crystal & symmetry & functional & R at λ = 450 nm [%] & R at λ = 550 nm [%] & R at λ = 633 nm [%] & R at λ = 650 nm [%] \\
\hline
ZrPt$_4$ & Imma, #74 & r2SCAN & 57 & 59 & 59 & 59 \\
BaAu$_2$Al & Pnma, #62 & r2SCAN & 50 & 58 & 57 & 59 \\
ScNi$_5$In$_7$ & Imm2, #44 & r2SCAN & 53 & 53 & 50 & 51 \\
SrCaPd$_2$ & Fm$\bar{3}$m, #225 & r2SCAN & 48 & 63 & 69 & 70 \\
SrPd$_2$In$_3$ & Cmcm, #63 & r2SCAN & 54 & 55 & 59 & 58 \\
Ca$_3$MgNi$_2$ & C2/m, #12 & r2SCAN+rVV10 & 48 & 52 & 56 & 57 \\
LaYAuZn & P4mm, #99 & r2SCAN & 57 & 52 & 56 & 56 \\
Zr$_6$TaRh$_5$ & Immm, #71 & r2SCAN & 53 & 58 & 62 & 63 \\
Ba$_2$Au$_3$Ge & Pmm2, #25 & r2SCAN & 44 & 43 & 54 & 54 \\
NaCl-type praseodymium phosphide & - & r2SCAN+rVV10 & 33 & 32 & 34 & 34 \\
CaNiCu & Cm & r2SCAN & 53 & 56 & 57 & 57 \\
Sc$_6$SnS$_4$ & Cmcm, #63 & r2SCAN & 37 & 39 & 58 & 60 \\
Ba$_2$Rh$_5$Ge$_4$ & Fmmm, #69 & r2SCAN & 42 & 48 & 51 & 53 \\
YTa$_2$Ru$_2$ & I4/mmm, #139 & r2SCAN & 47 & 48 & 47 & 48 \\
Y6Pt2Te3Se & C2/m & r2SCAN+rVV10 & 34 & 29 & 24 & 23 \\
LaMgCoGa$_2$ & P4/mmm, #123 & r2SCAN & 49 & 50 & 50 & 50 \\
Li$_2$MgPd$_4$Al & R$\bar{3}$m, #166 & r2SCAN & 57 & 63 & 65 & 66 \\
La2SnP & Cmcm & r2SCAN+rVV10 & 36 & 40 & 38 & 38 \\
Ca$_2$Sn$_3$ & P4/mbm, #127 & r2SCAN & 47 & 54 & 59 & 58 \\
Y$_2$Ni$_3$ & Cmce, #64 & r2SCAN & 55 & 61 & 61 & 61 \\
SrMn2Pt3 & P6/mmm & r2SCAN & 52 & 54 & 60 & 59 \\
Y2N & P-3m1 & r2SCAN+rVV10 & 22 & 23 & 32 & 39 \\
MgZrFe4 & F-43m & r2SCAN & 47 & 56 & 56 & 56 \\
CoNiCuGa & F-43m & r2SCAN & 49 & 61 & 66 & 67 \\
Eu$_3$BeO$_5$ & Pnma, #62 & r2SCAN & 14 & 14 & 14 & 13 \\
Ba2In2Al & C2/m & r2SCAN & 48 & 49 & 48 & 48 \\
Ca3Ni2 & R-3 & r2SCAN & 56 & 53 & 53 & 54 \\
TiTaNiPt & P4mm, #99 & r2SCAN & 55 & 55 & 58 & 58 \\
LiPdAu$_2$O$_4$ & C2/m, #12 & r2SCAN & 33 & 36 & 31 & 32 \\
BaPt$_3$Al$_5$ & Cmcm, #63 & r2SCAN & 40 & 52 & 66 & 67 \\
YNi$_2$Ge$_3$ & I4/mmm, #139 & r2SCAN & 47 & 45 & 49 & 49 \\
LaRu$_2$Si$_2$ & I4/mmm, #139 & r2SCAN & 39 & 49 & 47 & 46 \\